Computed values

When HgS₄Se₂ [C2] is calculated with hybrid DFT (HSE06), the calculated energy band gap is 2.25 eV.

We ran DFT (r2SCAN) on BLa₇ [Pmm2] and found that its mean atomic volume is 34.8 Å3/atom.

We ran DFT (r2SCAN) on LaNbSn₂ [I4/mmm] and found that its formation energy is -0.42 eV per atom.

We ran DFT (r2SCAN) on FeRhSi [Pnma] and found that its formation energy is -0.49 eV per atom.

We ran DFT (r2SCAN) on LaO₅RuSi [P1̄] and found that its largest local moment is 0.45 Bohr magnetons, its J_s is 0.00 T and its FM stabilisation energy against the most favourable competing order is -64 meV per magnetic atom.

We ran r2SCAN+DMFT at 600 K with a fixed double counting on FeGeMn₂ [I4̄m2] (double counting: fixed, kelvin: 600) and found that its proportion of states on the magnetic ions at the poorer edge of the DMFT band gap, defined as 0 if the gap is absent or set by a broad band is 0.00 %.

We ran r2SCAN+rVV10 on Bi₇CoSc [P6₃/mmc] (remark: the magnetic order is undecided) and found that its largest local moment is 0.54 Bohr magnetons, its J_s is 0.00 T, its magnitude of the spin polarization at the Fermi level is 0.00 % and its FM stabilisation energy against the most favourable competing order is -2 meV per magnetic atom.

We ran DFT (r2SCAN) on Ca2TaTe4 [P2/m] and found that its magnetic moment per atom is 0.00 μ_B/atom.